DFT results

TiPd5Cu2 (I4/mmm) by r2SCAN => unscreened plasma frequency 2.70 eV, root mean square (RMS) electron velocity on the Fermi surface 3.77 ×10⁵ m/s, ρ·λ 31.9 ×10⁻¹⁶ Ω m², lowest plasma frequency ω_p 2.37 eV, largest principal value of ω_p 3.26 eV, best-axis ρλ 25.0 ×10⁻¹⁶ Ω m²
Ba4Zn (I4/mmm) by r2SCAN => unscreened plasma frequency 1.70 eV, root mean square (RMS) electron velocity on the Fermi surface 2.44 ×10⁵ m/s, ρ·λ 45.4 ×10⁻¹⁶ Ω m², lowest plasma frequency ω_p 1.30 eV, largest principal value of ω_p 1.87 eV, best-axis ρλ 38.9 ×10⁻¹⁶ Ω m²